Simulation summary

Si3Ge (P-4m2) with Al on 0.694% of the Si sites (2.5×10²⁰ cm⁻³), ordered alloy, periodic array of neutral dopants, site beside 2 Si and 2 Ge, at the undoped r2SCAN lattice, site symmetry mm2, no spin-orbit coupling by TASK on r2SCAN geometries (remark: not checked against measurements; another form is close in energy, and other methods may prefer it) -> energy of the conduction valley at 0.33 of the way from Γ to Z relative to the band edge (undoped host) 0.254 eV, change on doping in the energy of the conduction valley at 0.33 of the way from Γ to Z relative to the band edge -0.003 eV
Si3Ge (space group P-4m2) in which Bi replaces 6.25% of the Ge atoms (7.5×10²⁰ cm⁻³), chemically ordered alloy, periodic neutral impurities, r2SCAN lattice of the undoped host, spin-orbit coupling neglected by LAK on r2SCAN geometries (remark: not checked against measurements) -> energy of the conduction valley at 0.33 of the way from Γ to Z relative to the band edge (undoped host) 0.156 eV, change on doping in the energy of the conduction valley at 0.33 of the way from Γ to Z relative to the band edge 0.122 eV
Si3Ge (space group P-4m2) in which Sn replaces 1.56% of the Ge atoms (1.9×10²⁰ cm⁻³), chemically ordered alloy, periodic neutral impurities, r2SCAN lattice of the undoped host, spin-orbit coupling neglected by r2SCAN (remark: not checked against measurements) -> energy of the conduction valley at 0.33 of the way from Γ to Z relative to the band edge (undoped host) 0.189 eV, change on doping in the energy of the conduction valley at 0.33 of the way from Γ to Z relative to the band edge 0.002 eV